Computed values

MACE-MPA-0 (machine-learned potential) predicts that MgCdZn2Te4 (space group Cm) (remark: without LO-TO splitting) has an ω_max(Γ) of 241 cm⁻¹.
PBEsol predicts that NaLiH4N2 (space group Fdd2) (remark: without LO-TO splitting) has an ω_max(Γ) of 3369 cm⁻¹.
PBE gives KSn2AsBr2 (space group P-6m2) (remark: without LO-TO splitting) an ω_max(Γ) of 155 cm⁻¹.
PBEsol predicts that MgSiAs2 (space group P3m1) (remark: without LO-TO splitting) has an ω_max(Γ) of 423 cm⁻¹.
PBE predicts that RuNiSi2 (space group Pmn21) (remark: without LO-TO splitting) has an ω_max(Γ) of 495 cm⁻¹.
MACE-MPA-0 (machine-learned potential) gives RuNiGe2 (space group Pmc21) (remark: without LO-TO splitting) an ω_max(Γ) of 246 cm⁻¹.
PET-OMat-S (machine-learned potential) predicts that In3Al2As4Sb (space group R3m) (remark: without LO-TO splitting) has an ω_max(Γ) of 341 cm⁻¹.
PBEsol gives Ta2NbWMo2 (space group Cmm2) (remark: without LO-TO splitting) an ω_max(Γ) of 234 cm⁻¹.
PET-OMAD-S (machine-learned potential) gives ordered AlAs0.5Sb0.5 (space group R3m) (remark: without LO-TO splitting) an ω_max(Γ) of 350 cm⁻¹.
LDA predicts that ordered TaAs0.5P0.5 (space group Imm2) (remark: without LO-TO splitting) has an ω_max(Γ) of 391 cm⁻¹.
PET-MAD-S 1.6 (machine-learned potential) gives In4AlP2As3 (space group I-4m2) (remark: without LO-TO splitting) an ω_max(Γ) of 363 cm⁻¹.
LDA gives GeSb2STe3 (space group R3m) (remark: without LO-TO splitting) an ω_max(Γ) of 217 cm⁻¹.